Simulation summary

Crystal & Case & Method & Mean length of the Al atom's bonds to the host (in the sixth atomic layer) [Å] & Mean length of the Al atom's bonds to the host (in the ninth atomic layer) [Å] & Mean length of the Al atom's bonds to the host (in the top atomic layer, without that site's Cl) [Å] \\
\hline
(2×1) phase of Cl-covered Si(001) & neutral Al atom on Si's site, surface supercell of 2.36 nm² & r2SCAN+rVV10 & 2.42 & 2.42 & 2.42 \\